1. tetragonal U$_2$GeN$_2$ (I4/mmm, no. 139): GGA-PBE magnetization M 0.41 μB per atom
2. BiSb3Cl2 (Pnma): HSEsol magnetization M 0.00 μB per atom
3. WMn2FeB4 (Pm): r²SCAN magnetization M 0.95 μB per atom
4. Na2Cu2ZnTe3 (P63mc): r²SCAN magnetization M 0.00 μB per atom
5. orthorhombic PbPt$_2$O$_6$ (Pmn2$_1$, no. 31): r²SCAN magnetization M 0.00 μB per atom
6. tetragonal KRh$_2$Te$_2$ (I4/mmm, no. 139): r²SCAN magnetization M 0.18 μB per atom
7. rock-salt lutetium monotelluride: r²SCAN magnetization M 0.00 μB per atom
8. MnScO3 (P63cm): HSE magnetization M 0.27 μB per atom
9. ζ′-Au$_5$Sn: r²SCAN magnetization M 0.00 μB per atom
10. orthorhombic ZnFeO$_2$ (Fdd2, no. 43): r²SCAN+U+rVV10 magnetization M 0.00 μB per atom
11. hexagonal MnNiGe (P6$_3$/mmc, no. 194): r²SCAN magnetization M 0.00 μB per atom
12. trigonal V$_2$CH (P-3m1, no. 164): r²SCAN magnetization M 0.00 μB per atom
13. hexagonal NaZnN (P6$_3$mc, no. 186): r²SCAN magnetization M 0.00 μB per atom
14. trigonal Ni$_2$BeSi$_2$ (P-3m1, no. 164): GGA-PBEsol magnetization M 0.00 μB per atom
15. trigonal La$_2$BiI$_2$ (P-3m1, no. 164): r²SCAN magnetization M 0.00 μB per atom
16. monoclinic RbNiO$_2$ (C2/m, no. 12): r²SCAN+rVV10 (remark: the magnetic order is undecided) magnetization M 0.00 μB per atom
17. CaVHO2 (I4/mcm): r²SCAN magnetization M 0.00 μB per atom
18. trigonal Cs$_2$AgCrI$_6$ (P-3m1, no. 164): r²SCAN+rVV10 magnetization M 0.00 μB per atom
19. hexagonal CsPd$_3$S$_4$ (P6/mmm, no. 191): r²SCAN magnetization M 0.12 μB per atom
20. tetragonal NbNI (P4/nmm, no. 129): r²SCAN+rVV10 magnetization M 0.00 μB per atom
21. trigonal strontium metatantalate (SrTa$_2$O$_6$) (P-31m, no. 162): GGA-PBE magnetization M 0.00 μB per atom
22. tetragonal SrBe(CN$_2$)$_2$ (I-42d, no. 122): r²SCAN magnetization M 0.00 μB per atom
23. rhombohedral AgPtCl$_6$ (R-3, no. 148): r²SCAN+rVV10 magnetization M 0.12 μB per atom
24. rhombohedral Mn$_6$Co$_{13}$Ga$_4$Al$_9$ (R-3m, no. 166): r²SCAN (remark: the magnetic order is undecided) magnetization M 0.00 μB per atom